| Formula | Space group | System | Functional | Remark | Result |
|---|---|---|---|---|---|
| AgInTeSe | I212121, No. 24 | - | DFT (r2SCAN) | - | density ρ 5.754 g cm⁻³; nearest-neighbor distance averaged over all atoms 2.683 Å; a-axis length 6.288 Å; length of lattice vector b 6.395 Å; c-axis lattice parameter 12.32 Å; average bond length from Te to its 4 closest atoms 2.788 Å |
| LaPdZnGa2 | I-4m2 | - | DFT-PBEsol | - | wavenumber of the lowest-lying optical phonon at the Brillouin zone centre (negative if imaginary) 31.97 cm⁻¹ |
| LiLa2RuO6 | P21/c, No. 14 | neutral antisite lithium on the lanthanum sublattice, pure-element reservoirs, 40-atom supercell | MACE-MPA-0 (machine-learned potential) | not the ground state | ΔEf 6.2 eV |
| Ca2Pd6Ga | C2/m, No. 12 | zinc substitutional on palladium (11-fold site), 1-in-24 replacement | DFT (r2SCAN) | - | substitution energy E_sub -0.2 eV |